Formula	Space group	Case	Theory	Lowest ω$_{opt}$(Γ) (< 0 if imaginary) [cm⁻¹]
orthorhombic NiSi	Pmmn	-4.5% strain along the [001] axis, no transverse cell relaxation	DFT-r2SCAN	197.1
monoclinic Sn$_3$Si$_2$GeO$_{12}$	P2	-	DFT-PBE	57.75
tetragonal ordered Sc$_{0.8}$Ga$_{0.2}$N	I4/mmm	in the Sc$_4$InN$_5$ lattice	PET-MAD-S 1.6+D3(BJ) (machine-learned potential)	-88.51
wurtzite AlAs	P6$_3$mc	in the GaAs lattice	LAK	85.95